monoclinic HfO2(-111) after chlorination, with terminal and bridging Cl densities of 2.3 and 6.9 per nm², recoil ejection of HfCl3 from the surface, Hf at z_top − 2.16 Å (z_top = highest atom), HfCl3 kicked as one unit along the outward normal with its shared ligands, bonded to the surface via 4 Hf-O and 5 Cl-Hf, A = 1.31 nm², T = 0 K, 17.21 eV recoil, single trajectory by r²SCAN molecular dynamics (remark: may be off, as the trajectory didn't conserve energy well) => force on the HfCl3 group directed back towards the surface at 160.53 fs 1.04 eV/Å, force on the HfCl3 group directed back towards the surface at 199.53 fs 0.43 eV/Å, force on the HfCl3 group directed back towards the surface at 238.53 fs 0.30 eV/Å, force on the HfCl3 group directed back towards the surface at 280.53 fs 0.60 eV/Å, force on the HfCl3 group directed back towards the surface at 325.53 fs -0.22 eV/Å, force on the HfCl3 group directed back towards the surface at 370.52 fs -0.05 eV/Å